First-principles data

Al₂MgSiO₆ (P3̄m1) / PBE+D3(BJ) / directionally averaged hole effective mass (harmonic mean): 1.277 m0
rock-salt gallium(III) nitride / MS2 / energy relative to wurtzite: 457.4 meV per atom
GeSi₂N₄ (Pm), (001) biaxial strain, ε∥ = +3%, ε⊥ = 0 / HSE06@PBE / calculated Eg (direct): 4.764 eV
ordered Si₀.₅Ge₀.₅ (Imm2) / r2SCAN+rVV10 / V/N: 21 Å³ per atom
LiNbO3-type zinc metagermanate, biaxial ε∥ = -1%, (0001) plane / PBE+D3 / average electron effective mass: 0.20 m0
RuO2 (P42/mnm) / LAK (remark: doubtful: it includes the strain energy of another functional's geometry) / formation enthalpy: -1.3 eV/atom; vs experimental value: formation enthalpy = -72.8 kcal/mol (298 K)
ordered ZnTe₀.₂₅S₀.₂₅Se₀.₅ (P3m1), biaxial ε∥ = +2%, (0001) plane / DFT-LDA / directionally averaged hole effective mass (harmonic mean): 0.263 m0 / strain energy: 6.604 meV per atom / mean in-plane stress σ∥ (positive = tensile): 2.593 GPa
EuO (Fm-3m), -0.5% uniaxial strain along [111] / MACE-MPA-0 (machine-learned potential) / strain energy: 0.191 meV per atom / uniaxial normal stress (compression negative): -0.745 GPa